AuIn2 (Fm-3m), (311) surface, 9.9 Å film
functional: HSE06
remark: doubtful: it includes the strain energy of another functional's geometry
surface formation energy: 0.78 J m⁻²

(0001)-oriented Au4Zn surface (R-3m), 11.4 Å film
functional: vdW-DF2
remark: doubtful
work function φ: 5.48 eV